DFT results

ScAlCO (R-3m), at 600 K; r2SCAN; phonon thermal conductivity (κph) 8.0 W/(m K); isotope-pure lattice thermal conductivity (LTC) 8.0 W/(m K); lattice thermal conductivity at a grain size of 100 nm 5.6 W/(m K); phonon thermal diffusivity 2.5 mm²/s; volumetric specific heat at constant volume 3.24 MJ/(m³ K); heat-capacity-weighted mean anharmonic linewidth relative to frequency (%) 3.8
As2Ba2Mn (#72); r2SCAN+rVV10; root-mean-square displacement of Ba along one axis at 298 K 0.112 Å; root-mean-square displacement of Mn along one axis at 298 K 0.105 Å; root-mean-square displacement of As along one axis at 298 K 0.107 Å